* TiNiCuZn (space group F-43m), Fe substituting for Cu, 1 in 8: hybrid DFT (HSE06) substitution energy 0.59 eV
* Al4RhRu3 (space group P4/mmm), Cd dopant on an Al site (next to 4 Rh and 4 Ru), on 1 of 16 sublattice sites: TM (remark: doubtful: it includes the strain energy of another functional's geometry) substitution energy 2.73 eV
* τ-AlMn, Ge dopant on a Mn site, on 1 of 16 sublattice sites: DFT-PBEsol substitution energy 0.91 eV
* Cr3Si-type AlNb3, Ni dopant on an Al site, on 1 of 8 sublattice sites: DFT (r2SCAN) substitution energy 0.65 eV